HSE06+D3 predicts that tetragonal Al2SbSe4 in P4/nnc, tetragonal has a calculated smallest direct gap of 2.74 eV, a theoretical density of 4.74 g/cc and an E_compound − E_competing phases of 12 meV per atom.

r²SCAN predicts that monoclinic TlV5Se8 in Cm, monoclinic has a ΔEf of -0.95 eV atom⁻¹.

r²SCAN predicts that monoclinic AsHS2 in Cc, monoclinic has a net magnetic moment μ of 0.00 μ_B/atom.

a fit to the RPA's screening (on r2SCAN's bands) predicts that monoclinic RaSc2F8 in C2/m, monoclinic has a range-separation parameter μ of 1.49 Å⁻¹.